crystal; case; theory; average in-plane normal stress, (σ_1 + σ_2)/2, tension positive [GPa]
wurtzite AlN with Mg on 16.7% of the cation sites and Ti on 16.7% of the cation sites; (0001) film at +3% biaxial strain, one quasi-random Al32Mg8Ti8N48 cell; r²SCAN+rVV10; 9.0
Hf0.5Zr0.5O2, tetragonal, S.G. P42/nmc, 12.5% of cation sites occupied by Ce; film constrained in plane to the (001) net of the polar phase, biaxially strained by 0%, own lowest-energy orientation, alloy modeled by one Hf14Zr14Ce4O64 SQS; r²SCAN+rVV10; 1.2